Calculations on interstitial H near the interface of amorphous La2O3 on amorphous SiO2 (4.2 Å into the amorphous SiO2 from interface 1, bonded to 1 O at charge +1, bonded to 1 Si at charge -1) with TASK (remark: one site in one model; a metastable level in HSE06; not converged with the cell's size; its depth differs with its charge; the same calculation in HSE06 missed its lab check) yield a (+1/0) charge transition level above the a-La2O3 VBM of 3.53 eV.
Calculations on O vacancy near the amorphous La2O3/amorphous HfO2 interface (5.4 Å into the amorphous HfO2 from interface 1, at a site bonded to 3 Hf) with HISS (remark: one site in one model; a metastable level in HSE06; the carrier is trapped on other atoms nearby; the same calculation in HSE06 missed its lab check) yield a (-1/-2) charge transition level above the a-La2O3 VBM of 4.21 eV.